Simulation summary

| crystal | symmetry | system | functional | result |
|---|---|---|---|---|
| molybdenum diphosphide (MoP2) | C2/m, no. 12 | +1.5% (001) biaxial strain | HSE06 hybrid DFT | volume 14.6 Å³ per atom |
| Ta3Mo | P2/m, no. 10 | - | r2SCAN meta-GGA | density 15.28 g/cm³; mean distance to the nearest neighbour 2.784 Å; lattice constant a 2.874 Å; lattice constant b 4.576 Å; lattice constant c 5.373 Å; β of the conventional cell 100.8 ° |